crystal, space group, system, method, result
NbMo3Se6Te2, P1, "Te-site As (next to 1 Mo and 2 Nb), 1 out of 4", r²SCAN+D3(BJ), ΔE_sub 0.65 eV
In2AlNAs2, I-4m2, "(100) slab, slab thickness = 7.9 Å", LDA, vacuum work function 4.91 eV